V2IrN in R3m by r2SCAN meta-GGA → calculated band gap with spin-orbit coupling 0.00 eV
thallium neodymium thulium sulfide Tl$_4$Nd$_3$TmS$_8$ in R$\bar{3}$m, rhombohedral by r2SCAN+rVV10 (remark: 4f levels left out) → calculated band gap with spin-orbit coupling 1.60 eV
Mg$_3$Rh$_2$PdSn$_3$ intermetallic in P$\bar{6}$2m, hexagonal by r2SCAN meta-GGA → calculated band gap with spin-orbit coupling 0.00 eV
La2YBi3 in Immm by HSE06 hybrid DFT → calculated band gap with spin-orbit coupling 0.00 eV